Calculated properties

Zn3SrBa2O6 in #5 by DFT-r2SCAN -> me* 0.38 mₑ
HNiOCl in #8, Sb_Ni, 1 in 9 by DFT-PBEsol -> substitutional energy 0.23 eV
In4Ga2Te3Se3 in Cm, sheet, 1 layer by SOGGA (remark: doubtful: it includes the strain energy of another functional's geometry) -> heat of formation -0.31 eV atom⁻¹
Pt2Fe(001) surface in #139, 22.6 Å film by HSE12s (remark: doubtful) -> work function φ 5.23 eV
Ni2FeMn in #160 by SevenNet-l3i5 (machine-learned potential) -> bulk modulus B0 332 GPa
VW3Pd2 in P4mm by DFT-r2SCAN -> isotropic aggregate VS 1.682 km s⁻¹, θD from the mean sound velocity 230.1 K
Al2BPAs2 in P3m1, (11-20) surface, 9.4 Å film by DFT-r2SCAN -> EA 4.35 eV
Mg9Si5 in P63/m, Bi substituting for Mg (11-fold site), 1 in 18 by DFT-PBEsol -> density of states within about 0.4 eV of the Fermi energy 0.204 states/eV per atom
Ag12CuIn3 in P4/mmm, neutral O interstitial, 32-atom cell, from the pure elements by DFT-r2SCAN -> E_form -0.54 eV
Ni2PdPtFe2(101) surface in #123, 7.7 Å film by DFT-HSE06 (remark: doubtful: it includes the strain energy of another functional's geometry) -> E_surf 1.79 J m-2
AuPd3Cr(001) surface in #15, 9.0 Å film by DFT-PBEsol (remark: not the ground state) -> work function φ 5.04 eV
Al5Ti2(100) surface in #12, 17.0 Å film by DFT (LDA) (remark: doubtful: it includes the strain energy of another functional's geometry) -> E_surf 2.00 J m-2